DFT-r2SCAN gives Ti8C5O3 (R-3m, #166) an electrons per atom (filled shells, Ti 3d) of 2.6, a band centre from the Fermi level (filled shells, Ti 3d) of -3.70 eV, an electrons per atom (filled shells, C 2p) of 3.4, a band centre from the Fermi level (filled shells, C 2p) of -3.87 eV, an electrons per atom (filled shells, O 2p) of 5.0 and a band centre from the Fermi level (filled shells, O 2p) of -6.71 eV.
DFT-r2SCAN gives Y3(BO3)S3 (P-1, #2) an electrons per atom (filled shells, S 3p) of 4.8 and a band centre from the valence band top (filled shells, S 3p) of -1.96 eV.
r2SCAN+U gives strontium nickelate (P63mc, #186) an electrons per atom (filled shells, Ni 3d) of 8.0, a band centre from the valence band top (filled shells, Ni 3d) of -3.78 eV, an electrons per atom (filled shells, O 2p) of 5.0 and a band centre from the valence band top (filled shells, O 2p) of -2.42 eV.
DFT-r2SCAN predicts that MgSn(CO3)2 (R-3, #148) has an electrons per atom (filled shells, Sn 5s) of 1.9, a band centre from the valence band top (filled shells, Sn 5s) of -3.61 eV, an electrons per atom (filled shells, Sn 5p) of 0.9, a band centre from the valence band top (filled shells, Sn 5p) of -4.51 eV, an electrons per atom (filled shells, C 2p) of 1.4 and a band centre from the valence band top (filled shells, C 2p) of -6.97 eV.
DFT-r2SCAN predicts that CsGa(SeO4)2 (P-3, #147) has an electrons per atom (filled shells, Cs 5p) of 6.0, a band centre from the valence band top (filled shells, Cs 5p) of -5.10 eV, an electrons per atom (filled shells, Ga 4s) of 0.5, a band centre from the valence band top (filled shells, Ga 4s) of -7.13 eV, an electrons per atom (filled shells, Ga 4p) of 0.8 and a band centre from the valence band top (filled shells, Ga 4p) of -5.19 eV.
DFT-r2SCAN predicts that Zr2PtAl (Amm2, #38) has an electrons per atom (filled shells, Zr 4d) of 3.0, a band centre from the Fermi level (filled shells, Zr 4d) of -2.06 eV, an electrons per atom (filled shells, Pt 5d) of 8.9, a band centre from the Fermi level (filled shells, Pt 5d) of -4.09 eV, an electrons per atom (filled shells, Al 3p) of 2.4 and a band centre from the Fermi level (filled shells, Al 3p) of -2.51 eV.
DFT-r2SCAN predicts that Li2TaSbO6 (R3, #146) has an electrons per atom (filled shells, O 2p) of 5.1 and a band centre from the valence band top (filled shells, O 2p) of -1.97 eV.
DFT-r2SCAN gives Mg2Rh (I4/mmm, #139) an electrons per atom (filled shells, Rh 4d) of 9.0 and a band centre from the Fermi level (filled shells, Rh 4d) of -2.05 eV.
DFT-r2SCAN predicts that Pd2CuGa (P4/mmm, #123) has an electrons per atom (filled shells, Pd 4d) of 9.3, a band centre from the Fermi level (filled shells, Pd 4d) of -3.37 eV, an electrons per atom (filled shells, Cu 3d) of 9.8, a band centre from the Fermi level (filled shells, Cu 3d) of -2.58 eV, an electrons per atom (filled shells, Ga 4s) of 1.2 and a band centre from the Fermi level (filled shells, Ga 4s) of -6.94 eV.
r2SCAN+rVV10 gives GaSnBrCl4 (C2/m, #12) an electrons per atom (filled shells, Br 4p) of 5.3, a band centre from the valence band top (filled shells, Br 4p) of -1.75 eV, an electrons per atom (filled shells, Cl 3p) of 5.4 and a band centre from the valence band top (filled shells, Cl 3p) of -2.57 eV.
DFT-r2SCAN predicts that BaSrZnO3 (Cmcm, #63) has an electrons per atom (filled shells, Ba 5p) of 5.9, a band centre from the valence band top (filled shells, Ba 5p) of -11.11 eV, an electrons per atom (filled shells, Zn 3d) of 9.9, a band centre from the valence band top (filled shells, Zn 3d) of -5.07 eV, an electrons per atom (filled shells, O 2p) of 5.4 and a band centre from the valence band top (filled shells, O 2p) of -1.31 eV.
DFT-r2SCAN gives Hf2Ti4Al3C3 (C2/c) an electrons per atom (filled shells, Hf 5d) of 2.9, an electrons per atom (filled shells, Ti 3d) of 2.8, a band centre from the Fermi level (filled shells, Ti 3d) of -2.34 eV, an electrons per atom (filled shells, Al 3p) of 2.5, a band centre from the Fermi level (filled shells, Al 3p) of -2.92 eV and an electrons per atom (filled shells, C 2p) of 3.3.
r2SCAN+rVV10 gives C7H14Ag2N4S2 (P-1, #2) an electrons per atom (filled shells, H 1s) of 0.6, a band centre from the valence band top (filled shells, H 1s) of -5.79 eV, an electrons per atom (filled shells, S 3p) of 4.3 and a band centre from the valence band top (filled shells, S 3p) of -3.14 eV.
DFT-r2SCAN predicts that HoCo4B (P6/mmm, #191) has an electrons per atom (filled shells, Ho 5d) of 2.3, a band centre from the Fermi level (filled shells, Ho 5d) of -2.90 eV, an electrons per atom (filled shells, Co 3d) of 7.8, a band centre from the Fermi level (filled shells, Co 3d) of -2.49 eV, an electrons per atom (filled shells, B 2p) of 2.7 and a band centre from the Fermi level (filled shells, B 2p) of -4.25 eV.
DFT-r2SCAN gives YGa4Al (Pmma, #51) an electrons per atom (filled shells, Al 3p) of 1.8 and a band centre from the Fermi level (filled shells, Al 3p) of -4.63 eV.
r2SCAN+U predicts that CuFeP2O7 (P1, #1) has an electrons per atom (filled shells, O 2p) of 4.9 and a band centre from the valence band top (filled shells, O 2p) of -5.00 eV.
DFT-r2SCAN gives RbNiRhS3 (P21/m) an electrons per atom (filled shells, S 3p) of 4.7 and a band centre from the valence band top (filled shells, S 3p) of -3.76 eV.
DFT-r2SCAN predicts that Ir3PdGe4 (Pm) has an electrons per atom (filled shells, Ge 4p) of 2.7 and a band centre from the Fermi level (filled shells, Ge 4p) of -4.09 eV.
DFT-r2SCAN predicts that ScMg2Ru (Immm, #71) has an electrons per atom (filled shells, Sc 3d) of 1.9, a band centre from the Fermi level (filled shells, Sc 3d) of -1.92 eV, an electrons per atom (filled shells, Ru 4d) of 7.9 and a band centre from the Fermi level (filled shells, Ru 4d) of -1.85 eV.
r2SCAN+rVV10 gives ThSbTe (P4/nmm, #129) an electrons per atom (filled shells, Th 6d) of 2.7, an electrons per atom (filled shells, Th 5f) of 0.6, a band centre from the Fermi level (filled shells, Th 5f) of -2.21 eV, an electrons per atom (filled shells, Sb 5s) of 1.6, a band centre from the Fermi level (filled shells, Sb 5s) of -9.81 eV and an electrons per atom (filled shells, Sb 5p) of 3.3.
DFT-r2SCAN gives Na2SrEuF8 (I-4m2, #119) an electrons per atom (filled shells, Eu 5d) of 1.0, a band centre from the valence band top (filled shells, Eu 5d) of -2.33 eV, an electrons per atom (filled shells, Eu 4f) of 5.9, a band centre from the valence band top (filled shells, Eu 4f) of -1.60 eV, an electrons per atom (filled shells, F 2p) of 5.6 and a band centre from the valence band top (filled shells, F 2p) of -1.36 eV.
DFT-r2SCAN predicts that Ir3PtB3 (R-3, #148) has an electrons per atom (filled shells, Ir 5d) of 7.8, a band centre from the Fermi level (filled shells, Ir 5d) of -3.81 eV, an electrons per atom (filled shells, Pt 5d) of 8.7, a band centre from the Fermi level (filled shells, Pt 5d) of -4.29 eV, an electrons per atom (filled shells, B 2p) of 2.4 and a band centre from the Fermi level (filled shells, B 2p) of -5.15 eV.
DFT-r2SCAN predicts that FePdAl2 (P4/mmm, #123) has an electrons per atom (filled shells, Fe 3d) of 7.1, a band centre from the Fermi level (filled shells, Fe 3d) of -1.59 eV, an electrons per atom (filled shells, Pd 4d) of 9.4, a band centre from the Fermi level (filled shells, Pd 4d) of -4.03 eV, an electrons per atom (filled shells, Al 3p) of 2.3 and a band centre from the Fermi level (filled shells, Al 3p) of -4.06 eV.
DFT-r2SCAN gives UNiAl (P-62m) an electrons per atom (filled shells, U 6d) of 3.0, a band centre from the Fermi level (filled shells, U 6d) of -2.77 eV, an electrons per atom (filled shells, U 5f) of 2.9, a band centre from the Fermi level (filled shells, U 5f) of -0.87 eV, an electrons per atom (filled shells, Ni 3d) of 8.7 and a band centre from the Fermi level (filled shells, Ni 3d) of -2.57 eV.